Calculated properties

| formula | symmetry | case | functional | remark | result |
|---|---|---|---|---|---|
| silicon vacancy close to the Si(001)/Si4O5N2 interface | - | d = 3.3 Å into Si from interface 2, 4 bonded Si neighbours | TASK | one site in one model; a metastable level in HSE06; includes a wider rearrangement of the stack; the carrier is trapped on other atoms nearby; its rebonding leaves an atom further out short of a bond; not converged with the cell's size; a broken-symmetry spin state; the same calculation in HSE06 missed its lab check | ε(-1/-2) − E_VBM, Si 0.90 eV |
| aqueous [Hf(C4H2O4)(OH)2(H2O)5] complex | - | dodecahedral, singlet, ligand bound by 1 carboxyl O; ligand, in any protonation state: maleate | ωB97M-V/SMD//B3LYP-D4 with no outer waters | - | orbital energy of the HOMO -9.739 eV; orbital energy of the possibly diffuse LUMO 0.636 eV; continuum solvation free energy ΔG_solv -217.9 kJ/mol; dipole moment μ 8.19 D |
| aqueous cleavage of the Si-Si bond of Si(OH)F-Si on an edge of a ten-atom silicon cage capped with H, as on a (100) face (a cluster model of silicon), by HF with H3O⁺ | - | associative reaction path, 1 M etchant as a preformed complex, 3 added explicit waters | LC-ωPBE-D3(BJ)/SMD//B3LYP-D4 | this method missed its lab check; in ωB97M-V/SMD it lies below a neighboring minimum, so is no barrier from that side | ΔG‡ of TS3 (step with 2 H transfers) with respect to the separated reactants at 25 °C 90.8 kJ/mol |
| thermal ALD of NiSi on Ni/Si-terminated NiSi(010) (axes b < a < c) from NiCp(NO), then SiH3N(CH3)2 | - | doses: 10 Pa for 2 s then 100 Pa for 10 s, with 5 s purges | a mean-field microkinetic model on optB88-vdW//rev-vdW-DF2 (worse than guessing on published processes) | this model missed its lab check; growth from the precursor alone may be false; the model has no sink for the precursor's carbon, so any that stays limits growth; saturation is unsure, as dense layers rebuild the surface; no growth of NiSi, with solid C favoured; that may be false, as this functional puts deposition too far uphill | net GPC (Ni, 100 °C) 0.00 atoms/nm²; net GPC (Si, 100 °C) 0.00 atoms/nm²; net GPC (Ni, 200 °C) 0.00 atoms/nm²; net GPC (Si, 200 °C) 0.00 atoms/nm² |
| bare GaAs(110) surface | - | surface As atom (bonded to H and 3 Ga; 0.3 Å below the adsorbate-free surface's top heavy atom) beside the adsorbed product of the step NH3 → NH2* + H* (NH3 dissociates at a bond to H), surface coverage 0.74 nm⁻² | r2SCAN+rVV10 | the product may have lower forms | bond distance R(As–H) 1.51 angstrom; minimum As–Ga bond length 2.43 angstrom; maximum As–Ga bond length 2.56 angstrom |
| gas-phase dissociative electron attachment e⁻ + AsMe2(NiPr2) → AsMe(NiPr2)⁻ + CH3 | - | - | r2SCAN-D4//ωB97X-D3(BJ) | not checked against measurements | 0 K thermochemical threshold energy 1.64 eV |
| Si3N4/GaN stack with interfaces on the polar GaN faces | - | N atom (bonded to 3 Si at 1.79 to 1.82 Å; 2.4 Å from the defect's centre; 5.0 Å into the amorphous Si3N4 from the interface at the Ga face (0001) of GaN) at an N vacancy (charge -1; 3.7 Å into the amorphous Si3N4 from the interface at the Ga face (0001) of GaN) in a stack | r2SCAN ΔSCF on HSE06 geometries | atoms' shifts narrowly missed their lab check; one small model of the interface; includes a wider rearrangement of the stack; atoms move off their sites; a lower structure may be missing | ΔE_B(N 1s) relative to the same atom in the defect-free system -0.33 eV |
| Si(100)-(2×1), with one H on each dimer atom | - | band of the umbrella of CH3 bonded to O (2 modes per cell) at the reacting site after the step Si-H* + SiPh(OMe)3 → Si-SiPh(OMe)2* + MeOH, 1.2 nm² cell | rev-vdW-DF2 | the product may have lower forms | intensity-weighted band center in the harmonic approximation 1418 cm⁻¹ |
| wurtzite AlN | - | S–Be defect pair (S_N–Be_Al), charge +1, spin 1/2, about Cs symmetry, nucleus: N with 4 Al at 1.89 Å, 2.89 Å from the atom with the most spin | PBEsol on HSE06 geometries | - | ¹⁴N isotropic hyperfine coupling constant 1.67 MHz; ¹⁴N dipolar HFCC A_dip (A∥ = A_iso + 2A_dip) 2.67 MHz; ¹⁴N nuclear quadrupole coupling constant 0.26 MHz; Voronoi atomic spin population ρ 0.050 electrons |
| 3C-SiC | - | Fe dopant on a Si site (Fe_Si), q = +1, spin S = 1/2 | r2SCAN + T-matrix | not checked against measurements; the defect's scattering is probably a little low; a charged defect's resonance can depend on the cell's size; leaves out scattering by the defect's spin or reorientation | lowest resonance frequency in phonon scattering from the phase shifts, including broad resonances 6.5 THz |
| amorphous HfO2 with 6.7 OH groups/nm² | - | surface Hf atom (bonded to 6 O, and to Cl of the adsorbate; 3.1 Å below the adsorbate-free surface's top heavy atom) beside the adsorbed product of the step O-H* + ZrCl4 → O-ZrCl3* + HCl, surface coverage 0.84 nm⁻² | r2SCAN ΔSCF on r2SCAN+rVV10 geometries | its lab check passed, but had no case like this; one small patch, and a learned potential made the glass; its calibration, in a metal, may not carry over; the product may have lower forms; less sure for a transition metal in a compound | Hf 4f7/2 core-level binding energy (CLBE, from the surface's pre-adsorption vacuum level, aligned to one measured peak) 21.06 eV |
| Ge | Fd-3m | periodically ordered alloy containing 1 Al_Ge per 16 Ge lattice sites, Ge15Al (F-43m), uncharged cell, stretched in the [111] direction with all other strains free to relax | RPBE | not checked against measurements; earlier instabilities weren't tested | theoretical tensile strength, taken at the first true-stress peak 11.3 GPa; ε_eng at peak tensile stress 17.5 %; Δσ_ideal/σ_ideal(pure host) 3.3 % |
| amorphous In-Ga-Zn-O (In:Ga:Zn = 2:1:3) | - | O atom (bonded to 2 In, 1 Ga and 1 Zn; 2.84 Å from the defect) at an O vacancy holding one H (charge -1; as H on metal; the missing O was bonded to 3 In; nearest metals In at 2.1 Å, In at 2.6 Å, In at 2.6 Å, Ga at 2.6 Å and Ga at 3.1 Å) | LAK on r2SCAN geometries | such values missed their lab check; a learned potential made the glass; the structure isn't a minimum in HSE06; it may ionize in a larger cell; metals trap two of the electrons, and in HSE06 such forms are almost never as stable as charge +1; the sign means little, as η is near 1 | ¹⁷O C_Q 1.26 MHz |
| an extra Tl atom in amorphous Al2O3 | - | charge 0, mean over cells' lowest sites | r2SCAN+rVV10 on r2SCAN geometries | not checked against measurements; a learned potential made the glass; charge or spin leaves the guest in some cells | solution energy relative to bulk Tl 2.37 eV; formation energy with μ_Tl set to the energy of an isolated Tl atom 0.02 eV |
| Ta2C | P-3m1 | vacancy-assisted Y migration, substitutional on the Ta site, paired with V_Ta | PBEsol on r2SCAN geometries | not checked against measurements | solute–vacancy binding enthalpy at 0 K (positive when the pair is bound) 1.22 eV |
| C on O's site with added H near the interface of amorphous Al2O3 on bixbyite In2O3(001) | - | 2.5 Å into the bixbyite In2O3 from interface 1 | TASK | one site in one model; a metastable level in HSE06; the passivant doesn't stay bonded at the defect; includes a wider rearrangement of the stack; an unsure charge correction; its depth differs with its charge; the same calculation in HSE06 missed its lab check | ε(+7/+5) above E_V of bixbyite In2O3 2.10 eV |
| gas-phase conversion of SiCl(CH3)3 to CH3Si(CH3)2PH2 via protonolysis by PH3 with release of HCl | - | - | CCSD(T)//ωB97X-D3(BJ) | the same calculation in ωB97M-V missed its lab check on activation energies | singlet TS enthalpy at 298 K with respect to the isolated reactants (step 2 of 2) 161.9 kJ/mol |
| Sc,H-codoped polar orthorhombic Hf0.5Zr0.5O2 (Pca2₁) with Sc on 3.12% of cation sites and H on 1.56% of anion sites | - | zero stress, single Zr16Hf15ScO63H SQS, homogeneous polarization switching via Pbcm, O ions crossing the cation planes | PBEsol | not checked against measurements | polarisation switching barrier 147.4 meV per formula unit; reaction energy of polarization switching, E_final − E_initial, without dopant rearrangement 0.5 meV per formula unit; c-axis spontaneous polarization, half the polarization change on switching 66.4 μC cm⁻² |
| reaction Al(N(CH3)2)2(acac)* → Al(N(CH3)2)(acac)* + N(CH3)2* on Al/Cu-terminated θ-CuAl2(101) | - | acac: acetylacetonate | rev-vdW-DF2 | this method missed its lab check | intrinsic activation energy of the surface step, from the adsorbed reactant 0.16 eV; energy of the activated complex relative to the reactant in the gas phase -1.99 eV |
| B diffusion along the Σ7 (21-30)[0001] symmetric tilt grain boundary in hcp Ru | - | - | PBEsol | the same calculation in r2SCAN missed its lab check | energy penalty for substitutional occupancy by B relative to its most stable state there 0.63 eV; energy of B in the interstitial position above its ground-state configuration there 0.00 eV |
| AlNb3 | Pm-3n | unsupported nanowire of diameter 0.46 nm with its axis along [110], made, modeled as a periodic Al2Nb5 cell of 7 atoms | PBEsol on rescaled r2SCAN geometries | - | maximum magnetic moment per atomic site 1.15 μ_B; algebraically smallest magnetic moment on any atom (largest moment defined as positive) -0.06 μ_B; sum of local magnetic moments per 7-atom cell 1.51 μ_B |
| amorphous In-Ga-Zn-O (In:Ga:Zn = 1:3:2) | - | Ga atom (neighbours O at 1.82, 1.84, 1.84 and 1.86 Å; nearest metal Ga at 2.94 Å), pristine structure from quench run 8 | LAK ΔSCF on r2SCAN geometries | not checked against measurements; a learned potential made the glass | Ga 2p XPS binding energy shift vs. the mean over Ga atoms in the defect-free film -0.29 eV |
| F-43m phase of BAs with S-for-As substitution at 3.12% of the As positions (doping level 1.1×10²¹ cm⁻³) | - | neutral dopants arranged periodically, fixed undoped r2SCAN cell, without spin-orbit interaction | r²SCAN | not checked against measurements | change in energy on doping of the lowest level arising from the conduction band edge splitting -0.112 eV; spectral weight (split conduction band edge, lowest level) 87 %; shift of the second-lowest split CBM level upon doping -0.051 eV; spectral weight of the second-lowest sublevel of the split CBM 9 % |
| alpha-quartz SiO2 | P3_221 | vacancy–S defect pair (V_Si–S_O), most stable configuration of each charge state | HSE06 | depends on the cell's size; not checked against measurements | Fermi level above E_V at which the stable charge state changes between 0 and -2, for a hydrostatic volume change of -1.5% 5.388 eV; Fermi level above E_V at which the stable charge state changes between 0 and -2, for a hydrostatic volume change of +1.5% 5.322 eV; (0/-2) charge transition level above the VBM at -2% biaxial strain in the (001) plane 5.384 eV; defect level E(0/-2) − E_v in the most stable orientation, uniaxially stressed along [100] to -1% strain 5.377 eV; defect level E(0/-2) − E_v in the most stable orientation, uniaxially stressed along [100] to +1% strain 5.357 eV |